Simulation summary

We ran rigid-ion Morse (force field) on SrCa<sub>3</sub>Al<sub>4</sub>O<sub>10</sub> [P1, triclinic] and found that its bulk modulus B is 148 GPa.
We ran r²SCAN+rVV10 on a vanadium-on-Ta substitution in Ca<sub>2</sub>Ta<sub>2</sub>O<sub>7</sub> [C2/m, monoclinic] (1 in 6) and found that its energy of substitution is 1.56 eV.
We ran HSE on the (100) surface of CaNi<sub>3</sub>Sb<sub>2</sub> [C2/m, monoclinic] (14.2 Å film) and found that its density of states within about 0.2 eV of the Fermi energy is 0.450 states/eV per atom.
We ran GGA-PBEsol on the (010) surface of NiB [Pnma] (8.9 Å film) and found that its density of states within about 0.2 eV of the Fermi energy is 0.373 states/eV per atom.
When CaPS<sub>3</sub> [C2/m, monoclinic] is calculated with rev-vdW-DF2, the volume is 24.0 Å³/atom.
We ran r²SCAN on Sr<sub>2</sub>ZrAlO<sub>6</sub> [I4/mmm, tetragonal] and found that its density of states within about 0.4 eV of the Fermi energy is 0.470 states/eV per atom.
When the (11-20) surface of BaAuZnIn [R3m, rhombohedral] (9.1 Å film) is calculated with optPBE-vdW, the density of states within about 0.2 eV of the Fermi energy is 0.548 states/eV per atom.
We ran HSE on a neutral Mo-on-W antisite in B2 WMo [Pm-3m] (32-atom cell) and found that its density of states within about 0.4 eV of the Fermi energy is 0.369 states/eV per atom.